First-principles data

Q: What does ωB97M-V/SMD//B3LYP-D4 with 12 explicit outer waters give for [GeOF<sub>2</sub>]²⁻ in aqueous solution (TPY-3 geometry, singlet spin state)?
A: The net IAO charge on the outer-sphere waters is -0.60 e.

Q: What does HSE06 give for P-site O (OP) in ordered In<sub>0.25</sub>Al<sub>0.75</sub>P (No. 215) (alloy with an ordered atomic arrangement) (remark: this method missed its lab check)?
A: The maximum stable charge state is 1 e and the lowest value of q among the stable charge states is -1 e.

Task: estimate the r2SCAN result for cobalt interstitial in amorphous Na<sub>2</sub>Si<sub>2</sub>O<sub>5</sub> (in charge state +2, mean value across supercells) (remark: not checked against measurements; a learned potential made the glass; a lower path may be missing).
Answer: barrier to diffuse 10 Å from its lowest-energy site 2.08 eV

Task: estimate the transition-state theory with Eckart tunneling on ωB97M-V//ωB97X-D3(BJ) result for the insertion reaction RhH(CO)<sub>4</sub> + SiCl<sub>2</sub> → Rh(SiHCl<sub>2</sub>)(CO)<sub>4</sub> in the gas phase (remark: this method missed its lab check on rates; may be far slower at low pressure).
Answer: log10 of the bimolecular rate constant in cm³/(molecule·s) at 100 °C (high-pressure limit) -24.9, log10 of the bimolecular rate constant in cm³/(molecule·s) at 200 °C (high-pressure limit) -22.8, log10 of the bimolecular rate constant in cm³/(molecule·s) at 300 °C (high-pressure limit) -21.4 and log10 of the bimolecular rate constant in cm³/(molecule·s) at 400 °C (high-pressure limit) -20.4

Q: What does RPBE//rev-vdW-DF2 give for NH<sub>2</sub>NH adsorbed at Ru(10-15) with 2.4 nm⁻² of pre-adsorbed Me-amd (1.69 nm² cell, Me-amd: N,N'-dimethylacetamidinate) (remark: the same calculation in rev-vdW-DF2 missed its lab check on clean surfaces)?
A: The formation energy relative to NH<sub>3</sub>(g) and H<sub>2</sub>(g) is 2.43 eV.

Q: What does r²SCAN on r²SCAN+rVV10 geometries give for a Cl atom (in Cl2MoO; bonded to Mo, and to Cu of the surface; one of 2 alike) of the adsorbed product of the step MoO2Cl2 → MoOCl2* + O* on clean (111) surface of copper (surface concentration Γ = 1.14 nm⁻²) (remark: not fully relaxed in its magnetic state; the product may have lower forms)?
A: The net Bader charge of the chlorine atom in the ground state is -0.53 e, the Bader charge on Cl in the core-hole state, including the charge of the hole is -0.02 e and the change in adsorbate Bader electron population from the ground state to the core-hole state (overestimates electron transfer) is 0.72.

Task: estimate the harmonic transition-state theory on optB88-vdW//rev-vdW-DF2 result for the reaction NiCp(NO)* → Ni(NO)* + (Cp)* on Ni-terminated δ-Ni2Si(100) (axes b < a < c) precovered with 3.8 Cl per nm² (1.05 nm² cell) (remark: the same calculation in rev-vdW-DF2 missed its lab check on clean surfaces' barriers; the barrier may be too high, as the path starts above the reactants' lowest state; the layer rearranges into a higher form than its reference, and a lower one may exist; may be too fast, as any rise to the separated fragments isn't counted).
Answer: log10 of the reactive sticking coefficient at 300 °C, neglecting site blocking by the layer 0.0

Task: estimate the rev-vdW-DF2 result for the reaction Co(iPr-amd)2* + H* → Co(iPr-amd)* + HiPr-amd* on Si-terminated CoSi2(111) (HiPr-amd: N,N'-diisopropylacetamidine, iPr-amd: N,N'-diisopropylacetamidinate) (remark: this method missed its lab check; the saddle is only one stage's, and another may be higher; DFT didn't follow the whole path).
Answer: E<sub>TS</sub> − E<sub>IS</sub>, with the reactants adsorbed separately as the initial state 1.05 eV

Task: estimate the HSE06 result for Mo at an interstitial site (Mo<sub>i</sub>) in alpha-Al<sub>2</sub>O<sub>3</sub> (μ<sub>tot</sub>(q = +4) = 2 μB, μ<sub>tot</sub>(q = +3) = 3 μB) (remark: the same atoms are lower as another defect; an unsure charge correction).
Answer: (+4/+3) thermodynamic transition level above the valence band edge 1.45 eV and (+4/+3) thermodynamic transition level below the conduction band edge 6.66 eV

Q: What does transition-state theory on RPBE with PBEsol's prefactor give for an isolated Al adatom at the B-type step (triangular microfacet) on Pd(111) (remark: the same calculation in r2SCAN+rVV10 missed its lab check on barriers; the adatom is metastable, as it's lower once it enters or rearranges the surface; the slab's magnetism may be an artefact; only a scale, as the barrier is under 3 kT)?
A: The terrace site-to-site jump frequency per path at 400 °C is 3.2e+11 s⁻¹.

Q: What does r²SCAN+rVV10//rev-vdW-DF2 give for the decomposition of Al(CH<sub>3</sub>)Cl* to AlCl* + CH<sub>3</sub>* on Al(CH<sub>3</sub>)-covered Al/Rh-terminated RhAl(110) at 5.9 Al(CH<sub>3</sub>)/nm² (1.01 nm² surface supercell) (remark: this method puts whole depositions too far uphill; the layer rearranges into a higher form than its reference, and a lower one may exist)?
A: The ΔE<sub>rxn</sub> (species adsorbed separately) is 1.23 eV.

Task: estimate the r²SCAN+rVV10 on rev-vdW-DF2 geometries result for an ordered monolayer of the alcohol C4H10O (R-OH → RO* + H*, R = butyl, H* on a surface anion) on bare rutile SnO2(110) (3.11 molecules per nm², 2 per cell) (remark: this kind of calculation missed its lab check; sensitive to the slab's thickness; such changes were mostly too negative).
Answer: surface-dipole contribution to the work function change on coating (vacuum-level step, no band bending) -1.31 eV

Task: estimate the r2SCAN result for the S-vacancy pair (SO–VO) in bixbyite Y<sub>2</sub>O<sub>3</sub> (minimum-energy geometry along the jump path) (remark: a rival form or path lies close; not checked against measurements).
Answer: minimum eigenvalue of the elastic dipole tensor P(q = +2), electron chemical potential at the VBM (positive for a defect that expands the host) 1.7 eV, intermediate principal double-force moment of the defect (elastic dipole, positive = expansive), charge +2, Fermi level at the top of the valence band 11.6 eV and P<sub>1</sub> in the +2 charge state for E<sub>F</sub> = E<sub>v</sub> (elastic dipole principal values ordered P<sub>1</sub> ≥ P<sub>2</sub> ≥ P<sub>3</sub>, positive for dilatation of the crystal) 17.1 eV

Q: What does ωB97X-D3(BJ) give for the gas-phase reaction WO(OH)3Cl + H2O → WO(OH)4 + HCl?
A: The first reactant's reacting W–Cl bond length is 2.38 Å, the W–Cl Mayer bond order in the first reactant (reacting bond) is 0.90, the Hirshfeld charge q_W in reactant 1 is 0.86 e, the internuclear distance of the reacting H–O bond in the second reactant is 0.96 Å and the Mayer bond index for the H-O bond that reacts in the second reactant is 1.00.

Task: estimate the optB86b-vdW result for a bilayer of H-WSeTe (Se-W-Te from the bottom) in AbA BcB stacking (stacking listed bottom to top, anions in uppercase) (remark: not checked against measurements).
Answer: E<sub>VBM</sub> − E<sub>vac</sub> (top side) -4.261 eV and conduction band edge with respect to the vacuum level above the slab -3.344 eV

Q: What does r2SCAN give for monoclinic (P21/c) ZrO2 with Ho on 12.5% of the cation sites and compensating vacancies on 3.12% of the O sites (stress-free, one quasi-random Zr28Ho4O62 cell) (remark: not checked against measurements)?
A: The average ion-clamped dielectric constant ε<sub>∞</sub> is 4.70.

Task: estimate the r2SCAN result for O-site C (CO) in hexagonal La<sub>2</sub>O<sub>3</sub> (No. 164) (μ<sub>tot</sub>(q = 0) = 2 μB, μ<sub>tot</sub>(q = -1) = 1 μB) (remark: such values missed their lab check).
Answer: 0 K emission peak width (FWHM) for capture of a CBM electron by the 0 charge state 0.40 eV

Task: estimate the optB88-vdW//rev-vdW-DF2 result for the reaction Sc(N(CH3)2)3* → Sc(CH3NCH2)(N(CH3)2)2* + H* on Al/Sc-terminated Al3Sc(111) precovered with 3.4 N(CH3)2 per nm² (2.03 nm² surface supercell) (remark: the same calculation in rev-vdW-DF2 missed its lab check on clean surfaces' barriers; the layer rearranges into a higher form than its reference, and a lower one may exist; an adsorbed state may be short-lived; the surface itself rearranges).
Answer: activation barrier relative to the adsorbed reactant 0.78 eV

Q: What does LAK on r²SCAN geometries give for an O atom (bonded to 3 In and 1 Zn; to 2 In and 2 Zn without the defect; 3.17 Å from the defect) at an O vacancy (charge +2; the missing O was bonded to 3 In and 1 Zn; nearest metals In at 2.0 Å, Zn at 2.3 Å, In at 2.4 Å, In at 2.7 Å and In at 3.5 Å) in amorphous oxide of In and Zn in the atomic ratio 1:3 (remark: such values missed their lab check; a learned potential made the glass; includes a lasting rearrangement of the glass; the sign means little, as η is near 1)?
A: The NQCC C_Q for ¹⁷O is -2.85 MHz.

Q: What does LAK on r²SCAN geometries give for an O atom (bonded to 1 In and 2 Ga; 3.40 Å from the defect) at an O vacancy (charge 0; the missing O was bonded to 1 In and 2 Ga; nearest metals In at 1.2 Å, Ga at 1.6 Å, Ga at 3.2 Å, Ga at 3.3 Å and Ga at 3.4 Å) in a-InGaZnO (In:Ga:Zn = 1:4:1) (remark: such values missed their lab check; a learned potential made the glass; includes a lasting rearrangement of the glass; the sign means little, as η is near 1)?
A: The NQCC C_Q for ¹⁷O is -3.86 MHz.

Task: estimate the r²SCAN ΔSCF on r²SCAN+rVV10 geometries result for a C atom (in C5H15N2Si; bonded to 3 H and N; one of 4 alike) of the adsorbed product of the step O-H* + SiMe2(NMe2)2 → O-SiMe(NMe2)2* + CH4 on non-crystalline SiO<sub>2</sub> carrying 4.1 OH per nm² of surface (surface concentration Γ = 0.69 nm⁻²) (remark: not checked against measurements; one small patch, and a learned potential made the glass; the surface is metastable, as it has a lower form; the product may have lower forms).
Answer: C 1s binding energy shift relative to C bonded to 3 H and one N in gas-phase SiMe2(NMe2)2 -0.09 eV

Task: estimate the transition-state theory on HSE06//r²SCAN+rVV10 with r²SCAN+rVV10's prefactor result for an isolated Y adatom on the bare MgO(100) surface (remark: the same calculation in r2SCAN+rVV10 missed its lab check on barriers).
Answer: rate constant k<sub>hop</sub>(25 °C) per path, easiest direction 0.30 s⁻¹, rate constant k<sub>hop</sub>(100 °C) per path, easiest direction 110 s⁻¹, rate constant k<sub>hop</sub>(250 °C) per path, easiest direction 89000 s⁻¹ and rate constant k<sub>hop</sub>(400 °C) per path, easiest direction 3.7e+06 s⁻¹

Task: estimate the r²SCAN molecular dynamics result for one impact of a neutral 25 eV Ar atom on β-Si<sub>3</sub>N<sub>4</sub>(0001) with 6.0 nm⁻² surface Si–H species and 6.0 nm⁻² NH (normally incident, aimed 0.10 Å from H at height 0.6 Å and 0.53 Å from N at depth 0.2 Å, substrate temperature 0 K, depths relative to the highest substrate atom, negative above it) (remark: one trajectory, not a mean).
Answer: E<sub>k</sub>(slab) after 1.2 fs 0.00 eV, E<sub>k</sub>(slab) after 7.1 fs 0.00 eV, E<sub>k</sub>(slab) after 13 fs 0.04 eV, E<sub>k</sub>(slab) after 19.8 fs 1.96 eV, E<sub>k</sub>(slab) after 26.2 fs 4.86 eV and E<sub>k</sub>(slab) after 28.6 fs 6.65 eV

Q: What does LAK on r²SCAN geometries give for a Zn atom (neighbours O at 1.90, 1.94 and 2.09 Å; H at 1.68 Å; nearest metal Zn at 3.04 Å; 1.68 Å from the defect) at an O vacancy holding one H (charge +1; as H on metal; the missing O was bonded to 1 Ga and 3 Zn; nearest metals Zn at 1.7 Å, Zn at 2.3 Å, Zn at 2.5 Å, Zn at 2.6 Å and Ga at 3.3 Å) in amorphous oxide of Ga and Zn in the atomic ratio 1:2 (remark: such values missed their lab check; a learned potential made the glass; includes a lasting rearrangement of the glass; the sign means little, as η is near 1)?
A: The zinc-67 quadrupolar coupling C_Q is -19.8 MHz and the asymmetry parameter of the nuclear quadrupole interaction is 0.98.